We ran scalar-relativistic r²SCAN on a single gas-phase pair of neutral Zn and Sn atoms (lowest state identified, negative values mean the tin end is negative) and found that its dipole moment function μ(R) at R = 2.2 Å is -1.35 D and its dipole moment function μ(R) at R = 2.4 Å is -1.48 D.